When the elementary step chain-C6* → 2 CCC* over Ru(10$\bar{1}$5) (chain-C6: a chain of bare carbon atoms) is calculated with harmonic transition-state theory on r2SCAN+rVV10//rev-vdW-DF2 (remark: the same calculation in rev-vdW-DF2 missed its lab check on barriers), the log10 of the rate constant of the forward reaction in s⁻¹ at 200 °C is 0.4, the log10 of the rate constant of the forward reaction in s⁻¹ at 300 °C is 2.6, the log10 of the rate constant of the forward reaction in s⁻¹ at 400 °C is 4.2 and the 300 °C reverse rate constant per site at unit coverages, log10(k/s⁻¹) is 2.6. When indium vacancies in indium nitride (InN) (q = -3, without phonon-carrier scattering, orientational average) is calculated with r2SCAN + T-matrix and Boltzmann transport (remark: this method missed its lab check on dopants that give free carriers; the defect's scattering is probably a little low; a lower structure may have been missed; this charge state may not be the stable one), the lattice contribution to the thermal conductivity at room temperature with 1 × 10¹⁷ defects per cm³ is 117 W/m·K, the lattice component of the thermal conductivity at room temperature with 1 × 10¹⁸ defects per cm³ is 112 W/m·K, the lattice thermal conductivity at room temperature for a defect concentration of 1 × 10¹⁹ cm⁻³ is 81.5 W/m·K and the κ$_L$ at room temperature with 1 × 10²⁰ defects/cm³ is 32.7 W/m·K.